Relaxed structures from a DFT study of interstitial H in amorphous SnO2

They can include metastable forms and reference structures, such as a clean host or a free molecule. Learned potentials proposed many of the starting structures, and made any amorphous part.

A periodic cell (HO104Sn52, charge +1), relaxed in r2SCAN:
157
Lattice="12.6788 0 0 0 12.6788 0 0 0 12.6788" pbc="T T T"
O 8.669 4.736 0.319
O 10.535 7.854 0.253
O 1.049 10.561 0.337
Sn 2.234 1.5 0.482
O 10.794 2.682 0.717
Sn 4.133 4.049 0.854
Sn 1.919 8.971 1.131
O 11.602 5.691 1.418
O 0.269 7.826 1.354
O 9.071 11.744 1.372
O 8.201 9.076 1.451
O 3.772 9.746 1.541
O 6.113 10.9 1.473
Sn 4.172 11.701 1.527
O 0.792 2.642 1.588
Sn 10.089 4.409 1.582
Sn 0.84 4.661 1.633
O 12.205 12.485 1.641
O 6.751 6.688 1.7
Sn 6.16 8.883 1.68
O 2.35 12.663 1.845
O 3.538 2.414 1.859
O 5.393 0.554 1.96
O 2.772 5.066 2.008
Sn 7.297 12.574 2.006
Sn 11.727 1.701 2.312
O 5.652 3.884 2.334
O 2.666 7.819 2.75
Sn 9.36 10.125 2.812
O 8.638 4.33 2.944
O 11.479 3.657 2.984
O 7.237 1.696 3.117
Sn 12.046 7.356 3.082
O 10.309 8.34 3.148
O 1.55 10.1 3.092
Sn 0.967 11.959 3.123
Sn 5.152 2.109 3.154
Sn 6.803 5.304 3.233
O 9.963 1.357 3.282
O 0.625 5.667 3.442
O 5.503 8.893 3.596
O 4.118 11.357 3.605
O 7.985 11.639 3.74
Sn 2.979 6.136 3.816
O 10.808 11.143 3.8
O 0.033 0.885 3.873
O 5.044 6.052 3.858
Sn 3.41 9.423 3.866
Sn 8.597 2.721 4.223
O 10.77 6.165 4.25
O 7.51 6.808 4.377
O 8.486 9.275 4.485
O 0.144 8.309 4.604
O 4.592 1.434 4.85
Sn 11.882 4.563 4.797
O 2.814 4.548 4.899
Sn 9.336 7.454 4.938
Sn 10.071 12.635 4.861
O 7.161 3.987 5.035
O 1.981 12.528 4.955
O 3.564 7.749 5.122
Sn 5.631 7.499 5.209
O 10.139 3.661 5.343
Sn 3.962 12.303 5.426
O 0.431 3.146 5.492
Sn 7.424 10.632 5.481
O 8.84 1.383 5.689
Sn 0.757 1.193 5.847
O 3.378 10.277 5.809
O 11.391 0.917 6.096
O 5.91 11.781 6.052
O 0.293 5.548 6.242
O 6.55 8.995 6.276
Sn 12.308 9.004 6.336
O 9.107 11.446 6.304
O 12.58 10.945 6.414
O 10.358 8.359 6.528
O 2.495 2.2 6.605
Sn 1.947 4.179 6.642
O 5.881 6.058 6.6
O 8.953 6.163 6.601
Sn 10.243 2.448 6.946
Sn 7.411 4.82 6.93
H 12.419 5.911 6.972
O 1.356 8.111 7.093
O 4.019 0.148 7.498
O 2.844 5.695 7.525
O 4.617 7.934 7.471
Sn 3.052 9.179 7.47
O 0.865 0.596 7.807
O 8.454 3.292 7.77
O 11.537 3.648 7.835
O 7.421 0.646 8.015
Sn 5.843 12.135 8.114
O 11.619 6.655 8.316
Sn 9.617 7.292 8.273
O 7.352 10.655 8.26
Sn 0.226 11.461 8.339
Sn 9.018 11.932 8.304
O 10.008 1.133 8.435
Sn 4.553 6.067 8.367
Sn 6.263 8.866 8.383
Sn 2.762 1.53 8.539
O 5.933 4.52 8.48
O 7.678 7.574 8.534
O 12.377 9.26 8.507
O 4.732 10.286 8.537
O 2.142 10.678 8.504
O 1.896 3.336 8.807
O 10.753 11.147 8.81
Sn 0.789 7.566 9.05
O 9.432 5.443 9.188
Sn 8.403 1.937 9.382
Sn 11.509 4.832 9.382
O 2.698 8.093 9.41
O 0.76 5.665 9.681
O 4.326 2.123 9.754
O 5.317 7.454 9.902
O 2.355 0.283 10.039
O 9.844 8.474 9.987
Sn 3.431 11.352 9.983
O 3.783 5.042 10.121
O 5.333 12.249 10.107
Sn 11.36 9.716 10.223
O 8.549 12.664 10.189
Sn 5.385 3.743 10.302
O 6.819 2.252 10.429
O 0.113 11.192 10.4
O 9.688 3.061 10.614
O 12.538 3.377 10.553
Sn 1.862 4.285 10.604
O 12.607 8.135 10.855
O 6.872 4.939 11.028
Sn 8.922 5.13 11.091
Sn 3.899 8.178 11.171
O 10.958 5.518 11.258
O 3.748 10.126 11.414
Sn 5.566 1.011 11.521
Sn 11.374 2.173 11.535
O 7.992 10.224 11.49
O 8.124 7.025 11.603
O 10.706 0.349 11.849
O 10.669 10.51 11.993
Sn 8.912 11.912 11.988
O 0.535 1.028 12.09
Sn 9.027 8.709 12.119
O 5.239 2.905 12.229
O 2.582 3.279 12.199
Sn 12.12 6.841 12.34
Sn 12.389 11.817 12.35
O 0.889 5.339 12.395
Sn 6.426 6.364 12.416
O 2.455 7.717 12.368
O 3.879 0.229 12.46
O 5.616 8.24 12.515
O 7.243 0.391 12.633
O 4.614 5.665 12.579

A periodic cell (HO104Sn52, charge +1), relaxed in HSE06:
157
Lattice="12.6788 0 0 0 12.6788 0 0 0 12.6788" pbc="T T T"
O 8.695 4.706 0.314
O 10.545 7.887 0.252
O 1.017 10.549 0.338
Sn 2.236 1.513 0.484
O 10.818 2.674 0.728
Sn 4.141 4.037 0.853
Sn 1.897 8.976 1.136
O 11.584 5.681 1.418
O 0.261 7.816 1.374
O 6.084 10.889 1.431
O 9.048 11.735 1.369
O 8.195 9.076 1.465
O 3.729 9.766 1.535
Sn 4.166 11.7 1.515
O 0.799 2.66 1.603
Sn 10.098 4.388 1.583
Sn 0.846 4.676 1.63
O 12.235 12.503 1.647
O 6.761 6.662 1.689
Sn 6.17 8.886 1.66
O 3.559 2.407 1.847
O 2.36 12.671 1.833
O 5.394 0.529 1.977
O 2.778 5.059 2.008
Sn 7.282 12.543 1.99
Sn 11.744 1.701 2.324
O 5.659 3.868 2.34
O 2.648 7.828 2.758
Sn 9.323 10.113 2.848
O 8.64 4.304 2.93
O 11.467 3.645 2.989
O 7.25 1.668 3.118
Sn 5.173 2.094 3.144
Sn 12.032 7.358 3.096
O 1.546 10.117 3.106
Sn 1 11.978 3.121
Sn 6.822 5.294 3.217
O 10.296 8.339 3.169
O 9.987 1.357 3.302
O 0.597 5.66 3.427
O 5.492 8.862 3.546
O 4.111 11.346 3.601
O 7.897 11.551 3.699
Sn 3.016 6.145 3.789
O 10.747 11.161 3.801
O 0.029 0.864 3.888
O 5.068 6.032 3.852
Sn 3.412 9.423 3.853
Sn 8.606 2.711 4.217
O 10.772 6.164 4.269
O 7.527 6.797 4.364
O 0.109 8.308 4.618
O 8.507 9.265 4.552
O 4.583 1.421 4.821
Sn 11.886 4.557 4.784
O 2.797 4.588 4.885
Sn 10.116 12.661 4.887
O 7.185 3.989 5.031
Sn 9.343 7.443 4.958
O 1.995 12.553 4.952
O 3.603 7.747 5.092
Sn 5.653 7.49 5.175
O 10.15 3.658 5.343
Sn 3.968 12.295 5.416
O 0.441 3.148 5.48
Sn 7.429 10.64 5.495
O 8.86 1.393 5.684
O 3.362 10.268 5.8
Sn 0.771 1.205 5.852
O 5.91 11.787 6.044
O 11.406 0.947 6.111
O 6.496 9.014 6.244
O 0.281 5.521 6.252
O 9.098 11.484 6.296
Sn 12.305 8.986 6.357
O 12.569 10.918 6.435
O 2.488 2.225 6.62
Sn 1.953 4.191 6.615
O 5.899 6.088 6.604
O 8.927 6.175 6.622
O 10.374 8.327 6.551
Sn 7.403 4.821 6.919
Sn 10.233 2.469 6.954
H 12.417 5.886 6.981
O 1.346 8.106 7.113
O 4.027 0.156 7.478
O 2.866 5.652 7.536
O 4.59 7.935 7.487
Sn 3.037 9.175 7.46
O 0.886 0.571 7.787
O 8.442 3.3 7.773
O 11.508 3.653 7.87
O 7.423 0.642 8.033
Sn 5.844 12.148 8.094
O 7.346 10.666 8.215
O 11.618 6.652 8.341
Sn 9.615 7.29 8.292
Sn 6.245 8.877 8.34
Sn 0.234 11.453 8.338
Sn 9.017 11.936 8.304
O 9.988 1.138 8.418
Sn 4.554 6.075 8.377
Sn 2.776 1.54 8.537
O 5.939 4.551 8.484
O 7.692 7.648 8.536
O 12.381 9.255 8.526
O 4.74 10.298 8.515
O 2.146 10.668 8.498
O 1.883 3.313 8.836
O 10.744 11.137 8.797
Sn 0.778 7.568 9.077
O 9.431 5.455 9.211
Sn 8.405 1.934 9.385
Sn 11.512 4.843 9.402
O 2.678 8.096 9.418
O 4.349 2.132 9.715
O 0.765 5.663 9.693
O 5.294 7.465 9.895
Sn 3.451 11.353 9.945
O 2.386 0.276 10.011
O 9.857 8.475 10.002
O 3.789 5.028 10.12
O 5.332 12.267 10.082
Sn 11.36 9.727 10.226
O 8.579 12.663 10.193
Sn 5.391 3.743 10.292
O 6.823 2.252 10.424
O 0.097 11.212 10.387
O 9.683 3.051 10.62
O 12.522 3.393 10.582
Sn 1.869 4.279 10.598
O 12.592 8.132 10.868
O 6.873 4.936 11.041
Sn 8.92 5.123 11.101
Sn 3.889 8.198 11.159
O 10.95 5.531 11.262
O 3.764 10.138 11.374
Sn 5.569 1.009 11.509
Sn 11.367 2.18 11.545
O 8.02 10.222 11.51
O 8.128 7.011 11.633
O 10.713 0.363 11.866
O 10.686 10.538 11.979
Sn 8.923 11.913 11.994
O 0.548 1.029 12.101
Sn 9.031 8.698 12.111
O 5.221 2.896 12.202
O 2.572 3.291 12.205
O 0.88 5.359 12.411
Sn 6.417 6.359 12.417
Sn 12.107 6.842 12.355
O 2.467 7.749 12.373
Sn 12.392 11.829 12.351
O 3.892 0.25 12.469
O 5.603 8.223 12.525
O 7.229 0.374 12.621
O 4.624 5.643 12.589

A periodic cell (HO104Sn52, charge +1), relaxed in r2SCAN:
157
Lattice="12.6788 0 0 0 12.6788 0 0 0 12.6788" pbc="T T T"
O 10.531 7.862 0.1
O 1.007 10.527 0.318
O 8.64 4.729 0.357
Sn 2.219 1.48 0.512
O 10.799 2.7 0.757
Sn 4.112 4.01 0.89
H 10.65 8.289 1.067
Sn 1.93 8.949 1.068
O 0.335 7.735 1.275
O 9.072 11.793 1.349
O 11.56 5.728 1.382
O 8.215 9.082 1.397
O 6.09 10.886 1.418
O 3.763 9.732 1.518
Sn 4.154 11.69 1.508
O 0.794 2.631 1.637
Sn 10.078 4.425 1.616
O 12.197 12.503 1.647
Sn 0.771 4.657 1.706
Sn 6.181 8.879 1.673
O 6.801 6.686 1.751
O 2.318 12.623 1.844
O 3.53 2.378 1.905
O 5.376 0.534 1.973
O 2.724 5.029 2.023
Sn 7.268 12.55 1.978
O 10.75 8.76 2.334
Sn 11.743 1.73 2.356
O 5.647 3.855 2.368
O 2.652 7.818 2.718
Sn 9.44 10.194 2.729
O 11.52 3.749 3.005
O 8.624 4.322 2.974
O 7.246 1.641 3.143
Sn 12.081 7.476 3.066
O 1.536 10.075 3.076
Sn 0.93 11.926 3.142
Sn 5.156 2.08 3.184
O 9.989 1.393 3.318
Sn 6.782 5.282 3.266
O 0.595 5.784 3.446
O 5.526 8.897 3.605
O 4.112 11.341 3.581
O 7.926 11.472 3.646
Sn 2.96 6.136 3.784
O 5.026 6.069 3.833
Sn 3.403 9.419 3.831
O 10.832 11.209 3.798
O 12.647 0.821 3.918
Sn 8.595 2.704 4.237
O 10.666 6.371 4.164
O 7.462 6.771 4.445
O 8.769 9.178 4.418
O 12.618 8.489 4.618
O 4.631 1.401 4.888
O 2.869 4.575 4.9
Sn 11.861 4.687 4.876
O 1.998 12.557 4.943
Sn 10.195 12.671 4.917
O 7.131 3.943 5.051
O 3.527 7.752 5.09
Sn 9.219 7.356 5.182
Sn 5.578 7.478 5.23
O 0.416 3.145 5.352
O 10.12 3.717 5.355
Sn 7.505 10.54 5.403
Sn 3.979 12.266 5.416
O 8.885 1.378 5.704
Sn 0.799 1.25 5.844
O 3.369 10.264 5.787
O 5.938 11.653 6.021
O 11.437 0.96 6.169
O 6.742 8.877 6.236
O 0.254 5.561 6.28
O 9.126 11.43 6.267
Sn 12.229 9 6.43
O 12.507 10.948 6.451
O 2.463 2.308 6.637
Sn 1.834 4.29 6.567
O 5.832 6.012 6.604
O 8.902 6.073 6.721
O 10.277 8.329 6.682
Sn 10.244 2.477 6.96
Sn 7.332 4.745 6.962
O 1.328 8.126 7.063
O 4.646 7.956 7.381
O 4.041 0.159 7.469
Sn 3.035 9.172 7.45
O 2.785 5.718 7.579
O 0.915 0.594 7.789
O 8.431 3.266 7.782
O 11.563 3.596 7.876
O 7.421 0.619 7.987
Sn 5.854 12.1 8.072
O 7.367 10.626 8.262
Sn 9.024 11.916 8.282
O 9.995 1.126 8.428
Sn 4.518 6.067 8.364
Sn 9.594 7.257 8.406
Sn 6.276 8.859 8.354
Sn 0.23 11.487 8.351
Sn 2.765 1.556 8.543
O 5.891 4.499 8.5
O 11.564 6.71 8.497
O 12.394 9.257 8.544
O 4.735 10.269 8.507
O 2.141 10.677 8.49
O 7.665 7.558 8.614
O 10.746 11.129 8.827
O 1.894 3.318 8.899
Sn 0.794 7.516 9.005
O 9.416 5.38 9.226
Sn 8.388 1.909 9.381
Sn 11.541 4.84 9.367
O 2.709 8.078 9.359
O 4.326 2.11 9.804
O 0.764 5.673 9.774
O 5.304 7.461 9.833
O 2.364 0.272 10.023
Sn 3.44 11.346 9.96
O 9.811 8.52 10.062
O 5.335 12.234 10.075
O 3.787 5.063 10.169
O 8.538 12.654 10.167
Sn 5.37 3.749 10.34
Sn 11.387 9.71 10.256
O 6.81 2.254 10.421
O 0.105 11.213 10.414
O 12.512 3.379 10.578
O 9.644 3.019 10.666
Sn 1.867 4.256 10.653
O 12.635 8.128 10.86
O 6.869 4.931 11.046
Sn 8.925 5.05 11.119
Sn 3.926 8.163 11.135
O 10.952 5.505 11.269
O 3.748 10.106 11.388
Sn 5.532 1.009 11.487
O 7.908 10.285 11.467
Sn 11.361 2.181 11.564
O 8.139 6.984 11.632
O 10.694 0.355 11.851
Sn 8.919 8.741 12.021
O 10.627 10.508 11.999
Sn 8.893 11.937 11.97
O 0.527 1.034 12.104
O 2.605 3.235 12.228
O 5.251 2.891 12.26
Sn 12.204 6.764 12.279
O 2.486 7.678 12.322
O 0.904 5.252 12.435
Sn 12.371 11.831 12.368
O 3.863 0.217 12.46
Sn 6.461 6.305 12.489
O 5.645 8.192 12.509
O 7.215 0.393 12.615
O 4.641 5.636 12.666

A periodic cell (HO104Sn52, charge +1), relaxed in HSE06:
157
Lattice="12.6788 0 0 0 12.6788 0 0 0 12.6788" pbc="T T T"
O 10.523 7.887 0.13
O 8.674 4.716 0.348
O 0.99 10.528 0.311
Sn 2.224 1.495 0.517
O 10.812 2.682 0.77
Sn 4.133 3.994 0.89
H 10.622 8.288 1.105
Sn 1.91 8.961 1.062
O 0.314 7.749 1.287
O 11.563 5.694 1.36
O 8.204 9.079 1.402
O 6.064 10.878 1.392
O 9.048 11.774 1.354
O 3.718 9.761 1.511
Sn 4.151 11.696 1.503
Sn 10.09 4.401 1.611
O 0.797 2.655 1.651
Sn 0.793 4.675 1.681
O 6.816 6.658 1.74
Sn 6.187 8.885 1.655
O 12.23 12.522 1.655
O 2.332 12.642 1.84
O 3.552 2.376 1.903
O 5.38 0.512 2.001
O 2.74 5.039 1.999
Sn 7.256 12.525 1.969
Sn 11.759 1.731 2.37
O 5.66 3.84 2.379
O 10.71 8.731 2.38
O 2.624 7.838 2.719
Sn 9.407 10.176 2.757
O 11.493 3.735 3.009
O 8.629 4.299 2.959
O 7.257 1.618 3.148
Sn 12.082 7.479 3.084
O 1.53 10.101 3.095
Sn 0.969 11.954 3.145
Sn 5.174 2.068 3.183
O 10.009 1.398 3.335
Sn 6.807 5.274 3.252
O 0.577 5.777 3.412
O 5.499 8.863 3.549
O 4.1 11.336 3.583
O 7.852 11.399 3.619
Sn 3.003 6.154 3.73
O 5.053 6.054 3.82
Sn 3.398 9.425 3.818
O 10.766 11.224 3.803
O 12.638 0.797 3.935
Sn 8.604 2.698 4.232
O 10.674 6.367 4.176
O 7.479 6.764 4.435
O 8.769 9.17 4.468
O 12.607 8.476 4.639
O 2.874 4.599 4.832
Sn 11.859 4.666 4.846
Sn 10.22 0.017 4.932
O 4.617 1.394 4.869
O 2.01 12.59 4.947
O 7.156 3.95 5.048
O 3.558 7.747 5.053
Sn 9.232 7.343 5.19
Sn 5.594 7.469 5.196
O 0.439 3.135 5.302
O 10.128 3.717 5.36
Sn 7.509 10.554 5.423
Sn 3.981 12.262 5.414
O 8.902 1.393 5.7
O 3.352 10.255 5.781
Sn 0.805 1.261 5.86
O 5.937 11.668 6.014
O 11.445 0.989 6.178
O 0.249 5.529 6.244
O 6.673 8.907 6.206
O 9.114 11.465 6.265
Sn 12.231 8.979 6.449
Sn 1.849 4.309 6.475
O 12.506 10.918 6.476
O 5.851 6.038 6.605
O 2.43 2.348 6.685
O 8.878 6.089 6.734
O 10.297 8.298 6.691
Sn 10.232 2.494 6.97
Sn 7.329 4.748 6.953
O 1.316 8.11 7.093
O 4.614 7.945 7.392
Sn 3.019 9.159 7.44
O 4.045 0.167 7.458
O 2.822 5.628 7.567
O 0.936 0.564 7.778
O 8.42 3.272 7.785
O 11.536 3.598 7.908
O 7.42 0.616 8.008
Sn 5.853 12.112 8.055
O 7.356 10.635 8.222
Sn 6.254 8.865 8.315
Sn 9.017 11.92 8.286
O 9.975 1.13 8.414
Sn 4.518 6.063 8.364
Sn 9.595 7.258 8.42
Sn 0.244 11.473 8.352
O 5.904 4.524 8.502
O 11.563 6.711 8.513
O 4.739 10.274 8.48
O 2.144 10.652 8.489
Sn 2.772 1.56 8.568
O 7.684 7.634 8.604
O 12.392 9.254 8.565
O 10.731 11.117 8.813
O 1.871 3.246 9.021
Sn 0.777 7.528 9.047
O 9.414 5.393 9.238
Sn 8.39 1.907 9.384
Sn 11.549 4.85 9.382
O 2.692 8.065 9.367
O 4.369 2.1 9.78
O 0.775 5.666 9.757
O 5.288 7.472 9.818
Sn 3.466 11.33 9.921
O 2.398 0.244 10.009
O 9.827 8.513 10.081
O 5.341 12.236 10.055
O 3.798 5.051 10.164
O 8.567 12.656 10.175
Sn 5.379 3.748 10.332
Sn 11.377 9.731 10.258
O 6.822 2.256 10.428
O 0.083 11.235 10.4
O 12.473 3.418 10.634
O 9.635 3.016 10.671
Sn 1.87 4.272 10.679
O 12.615 8.133 10.881
O 6.874 4.926 11.058
Sn 8.925 5.048 11.12
Sn 3.922 8.17 11.122
O 10.941 5.545 11.258
O 3.771 10.104 11.348
Sn 5.532 1.008 11.466
O 7.941 10.283 11.482
Sn 11.345 2.186 11.574
O 8.137 6.978 11.648
O 10.699 0.365 11.871
Sn 8.921 8.727 12.019
O 10.648 10.533 11.994
Sn 8.9 11.939 11.979
O 0.539 1.038 12.117
O 5.237 2.882 12.236
O 2.597 3.255 12.259
Sn 12.178 6.775 12.297
O 2.499 7.71 12.325
O 0.911 5.292 12.429
Sn 12.377 11.846 12.37
O 3.88 0.241 12.477
Sn 6.459 6.3 12.491
O 5.634 8.174 12.521
O 7.203 0.375 12.61
O 4.659 5.612 12.67

A periodic cell (HO104Sn52, charge +1), relaxed in r2SCAN:
157
Lattice="12.6788 0 0 0 12.6788 0 0 0 12.6788" pbc="T T T"
O 10.524 7.87 0.244
O 1.067 10.613 0.326
O 8.719 4.796 0.361
Sn 2.238 1.495 0.479
O 10.831 2.736 0.755
Sn 4.145 4.032 0.852
Sn 1.923 8.999 1.081
O 0.262 7.877 1.334
O 9.082 11.728 1.371
O 11.628 5.736 1.456
O 8.183 9.052 1.453
O 3.782 9.762 1.502
O 6.119 10.893 1.476
Sn 4.179 11.706 1.516
O 0.821 2.639 1.618
Sn 10.115 4.447 1.65
O 12.216 12.524 1.625
Sn 0.832 4.657 1.655
O 6.707 6.673 1.732
Sn 6.14 8.878 1.672
O 5.415 0.548 1.929
O 3.557 2.399 1.858
O 2.363 12.673 1.852
O 2.784 5.036 2.013
Sn 7.314 12.554 2.001
Sn 11.75 1.739 2.349
O 5.667 3.874 2.334
O 2.7 7.852 2.672
Sn 9.352 10.104 2.806
O 11.553 3.719 3.031
O 8.638 4.332 2.977
O 7.253 1.678 3.122
Sn 5.181 2.083 3.133
Sn 12.059 7.368 3.068
O 10.303 8.323 3.141
O 1.562 10.105 3.064
Sn 0.957 11.953 3.097
O 9.981 1.383 3.294
Sn 6.79 5.295 3.264
O 0.746 5.738 3.44
O 5.465 8.847 3.587
O 4.14 11.356 3.593
Sn 2.911 6.184 3.748
O 7.985 11.622 3.735
Sn 3.403 9.431 3.846
O 10.804 11.13 3.778
O 12.671 0.825 3.896
O 4.992 5.966 3.929
Sn 8.598 2.715 4.244
O 10.794 6.164 4.243
O 7.488 6.802 4.395
O 8.483 9.261 4.486
O 0.161 8.335 4.575
O 4.575 1.455 4.834
O 2.863 4.51 4.921
Sn 11.889 4.602 4.939
Sn 9.336 7.44 4.939
O 2 12.532 4.934
Sn 10.097 12.624 4.854
O 7.15 3.971 5.059
O 3.5 7.718 5.079
H 3.786 4.411 5.199
Sn 5.587 7.48 5.228
O 0.435 3.083 5.427
O 10.132 3.655 5.37
Sn 3.972 12.302 5.413
Sn 7.434 10.627 5.483
O 8.849 1.36 5.69
Sn 0.764 1.165 5.846
O 3.392 10.26 5.793
O 5.917 11.789 6.038
O 11.393 0.882 6.124
O 0.332 5.504 6.302
O 6.528 8.995 6.255
Sn 12.308 8.965 6.328
O 9.118 11.437 6.298
O 12.588 10.914 6.395
O 10.355 8.353 6.524
O 2.478 2.245 6.636
O 5.889 6.035 6.607
O 8.964 6.159 6.606
Sn 1.747 4.17 6.801
Sn 10.246 2.419 6.955
Sn 7.437 4.819 6.959
O 1.359 8.101 7.085
O 2.975 5.585 7.398
O 4.604 7.919 7.424
O 4.02 0.151 7.48
Sn 3.042 9.178 7.468
O 0.881 0.574 7.8
O 8.463 3.271 7.777
O 11.559 3.595 7.855
O 7.423 0.641 8.014
Sn 5.841 12.137 8.103
O 7.346 10.65 8.233
Sn 9.606 7.304 8.294
Sn 0.214 11.444 8.319
Sn 9.018 11.925 8.299
Sn 4.564 6.057 8.374
O 11.562 6.735 8.445
Sn 6.25 8.866 8.355
O 10.009 1.121 8.454
Sn 2.769 1.533 8.54
O 5.972 4.535 8.516
O 7.667 7.58 8.517
O 12.382 9.274 8.504
O 4.726 10.279 8.52
O 2.141 10.678 8.5
O 10.75 11.14 8.803
O 1.855 3.322 8.852
Sn 0.763 7.562 9.026
O 9.402 5.43 9.189
Sn 11.514 4.873 9.334
Sn 8.406 1.927 9.396
O 2.695 8.063 9.384
O 0.788 5.658 9.631
O 4.331 2.13 9.729
O 5.315 7.458 9.866
O 2.366 0.29 10.043
O 9.809 8.519 10.007
Sn 3.425 11.351 9.978
O 3.772 5.035 10.118
O 5.33 12.242 10.096
Sn 11.364 9.719 10.229
O 8.542 12.647 10.188
Sn 5.385 3.739 10.312
O 6.81 2.234 10.424
O 0.11 11.208 10.389
O 12.517 3.415 10.565
Sn 1.838 4.298 10.639
O 9.658 3.056 10.654
O 12.622 8.152 10.861
O 6.887 4.896 11.084
Sn 8.939 5.117 11.11
Sn 3.9 8.161 11.146
O 10.967 5.538 11.242
O 3.746 10.108 11.392
Sn 5.581 0.991 11.522
O 7.977 10.235 11.515
Sn 11.365 2.213 11.558
O 8.108 7.016 11.593
O 10.7 0.387 11.86
O 10.68 10.539 11.99
Sn 8.929 11.91 11.987
O 0.541 1.058 12.079
Sn 9.006 8.703 12.102
O 5.235 2.88 12.226
O 2.585 3.28 12.21
Sn 12.115 6.859 12.338
O 2.454 7.711 12.345
Sn 12.386 11.851 12.332
O 0.883 5.341 12.41
Sn 6.437 6.339 12.445
O 3.883 0.219 12.451
O 5.612 8.214 12.507
O 7.259 0.386 12.632
O 4.617 5.645 12.571

A periodic cell (HO104Sn52, charge +1), relaxed in HSE06:
157
Lattice="12.6788 0 0 0 12.6788 0 0 0 12.6788" pbc="T T T"
O 10.531 7.896 0.246
O 1.037 10.603 0.329
O 8.752 4.764 0.361
Sn 2.243 1.509 0.479
O 10.86 2.732 0.77
Sn 4.156 4.018 0.846
Sn 1.901 9.005 1.087
O 0.253 7.869 1.351
O 6.089 10.88 1.429
O 9.06 11.717 1.372
O 11.619 5.728 1.466
O 8.174 9.05 1.472
O 3.74 9.781 1.492
Sn 4.172 11.704 1.502
O 0.831 2.66 1.632
Sn 0.847 4.675 1.649
O 12.247 12.545 1.633
Sn 10.13 4.428 1.657
O 6.715 6.645 1.715
Sn 6.147 8.881 1.652
O 2.373 0.004 1.838
O 3.579 2.392 1.842
O 5.417 0.522 1.945
O 2.799 5.027 2.011
Sn 7.298 12.518 1.988
O 5.678 3.854 2.335
Sn 11.772 1.742 2.365
O 2.681 7.864 2.679
Sn 9.315 10.087 2.845
O 11.549 3.712 3.044
O 8.642 4.308 2.967
O 7.266 1.648 3.123
Sn 5.202 2.068 3.122
Sn 12.051 7.367 3.083
O 1.557 10.123 3.078
Sn 0.991 11.972 3.092
Sn 6.805 5.285 3.244
O 10.293 8.317 3.165
O 10.008 1.389 3.315
O 0.754 5.747 3.419
O 5.452 8.817 3.538
O 4.131 11.343 3.587
Sn 2.929 6.189 3.721
O 7.891 11.525 3.694
Sn 3.403 9.43 3.834
O 10.74 11.149 3.781
O 12.667 0.802 3.911
O 5.008 5.947 3.917
Sn 8.604 2.705 4.238
O 10.806 6.16 4.264
O 7.504 6.788 4.379
O 0.129 8.337 4.589
O 8.509 9.246 4.558
O 4.573 1.438 4.805
O 2.861 4.548 4.921
Sn 11.891 4.585 4.938
O 2.013 12.553 4.929
Sn 10.137 12.649 4.88
Sn 9.346 7.424 4.96
O 7.17 3.972 5.054
O 3.533 7.712 5.051
H 3.782 4.436 5.186
Sn 5.603 7.466 5.189
O 0.442 3.076 5.425
O 10.137 3.653 5.376
Sn 3.978 12.293 5.401
Sn 7.436 10.628 5.5
O 8.865 1.369 5.684
O 3.373 10.25 5.783
Sn 0.775 1.17 5.851
O 5.917 11.791 6.028
O 11.404 0.911 6.139
O 6.47 9.008 6.221
O 0.323 5.471 6.306
Sn 12.304 8.95 6.347
O 9.106 11.474 6.29
O 12.573 10.89 6.418
O 10.373 8.316 6.547
O 2.474 2.258 6.641
O 5.904 6.066 6.608
O 8.936 6.169 6.629
Sn 1.755 4.173 6.793
Sn 7.425 4.817 6.946
Sn 10.232 2.438 6.966
O 1.345 8.099 7.108
O 2.998 5.548 7.412
O 4.576 7.921 7.441
O 4.026 0.153 7.459
Sn 3.025 9.174 7.458
O 0.898 0.549 7.781
O 8.447 3.278 7.783
O 11.522 3.6 7.894
O 7.426 0.636 8.033
Sn 5.842 12.15 8.081
O 7.339 10.66 8.185
Sn 9.602 7.3 8.316
Sn 6.229 8.876 8.312
Sn 0.218 11.436 8.32
Sn 9.015 11.928 8.299
O 9.989 1.124 8.44
Sn 4.565 6.067 8.382
Sn 2.781 1.544 8.528
O 5.982 4.572 8.52
O 11.557 6.735 8.475
O 7.682 7.656 8.521
O 12.384 9.273 8.527
O 4.732 10.293 8.499
O 2.144 10.67 8.492
O 10.739 11.131 8.793
O 1.837 3.314 8.853
Sn 0.751 7.568 9.057
O 9.402 5.443 9.218
Sn 8.408 1.922 9.401
Sn 11.514 4.883 9.357
O 2.673 8.073 9.393
O 0.788 5.661 9.646
O 4.349 2.152 9.665
O 5.29 7.47 9.862
Sn 3.444 11.358 9.936
O 2.397 0.292 10.013
O 9.823 8.518 10.027
O 3.776 5.02 10.113
O 5.328 12.267 10.069
Sn 11.363 9.732 10.235
O 8.571 12.644 10.194
Sn 5.391 3.736 10.296
O 6.811 2.23 10.419
O 0.093 11.229 10.378
O 12.509 3.427 10.59
Sn 1.843 4.292 10.625
O 9.656 3.046 10.662
O 12.605 8.151 10.877
O 6.888 4.888 11.098
Sn 8.938 5.107 11.124
Sn 3.888 8.19 11.133
O 10.961 5.544 11.252
O 3.763 10.128 11.35
Sn 5.593 0.983 11.518
O 8.007 10.231 11.538
Sn 11.362 2.223 11.571
O 8.11 7.001 11.624
O 10.709 0.403 11.879
O 10.698 10.569 11.981
Sn 8.944 11.91 11.996
O 0.555 1.059 12.09
Sn 9.01 8.688 12.097
O 5.212 2.867 12.192
O 2.574 3.291 12.21
O 2.465 7.748 12.347
Sn 12.391 11.864 12.335
O 0.875 5.361 12.424
Sn 6.422 6.336 12.44
Sn 12.102 6.86 12.354
O 3.899 0.239 12.458
O 5.597 8.2 12.515
O 7.249 0.369 12.624
O 4.623 5.621 12.574
